We ran DD-PBE0 on HSE06 geometries on Au on Si's site next to In on Si's site in diamond cubic Si [Fd-3m] (charge +1, spin 1/2, about Cs symmetry, nucleus: Si with 4 Si at 2.35 to 2.36 Å, 3.73 Å from the atom with the most spin, mean of 2 alike) (remark: the isotropic part lacks core polarization) and found that its A_iso(²⁹Si) is -10.9 MHz and its anisotropic HF interaction constant b for ²⁹Si (defined by A∥ = a + 2b) is -3.87 MHz.
When a pair made of chlorine incorporated on the carbon sublattice and an interstitial nitrogen atom (Cl_{C}–Nᵢ) in 4H-SiC [P6₃mc] (4H polytype, charge -1, spin 1/2, on the hexagonal site of C, about Cs symmetry, nucleus: Si with 4 C at 1.84 to 1.90 Å and 1 Si at 2.51 Å, 2.51 Å from the atom with the most spin, mean of 2 alike) is calculated with r2SCAN on HSE06 geometries (remark: rough, as it's sensitive to the k-mesh; the isotropic part lacks core polarization), the A_iso(²⁹Si) is -25.7 MHz and the anisotropic HF interaction constant b for ²⁹Si (defined by A∥ = a + 2b) is -1.07 MHz.
When cobalt incorporated on the silicon sublattice (CoSi) in zinc-blende SiGe [F-43m] (an ordered alloy, charge -1, spin 1, about Cs symmetry, nucleus: Si with 4 Ge at 2.39 to 2.41 Å, 3.92 Å from the atom with the most spin, mean of 2 alike) is calculated with DD-PBE0 on HSE06 geometries (remark: the isotropic part lacks core polarization), the A_iso(²⁹Si) is -8.43 MHz and the anisotropic HF interaction constant b for ²⁹Si (defined by A∥ = a + 2b) is -0.99 MHz.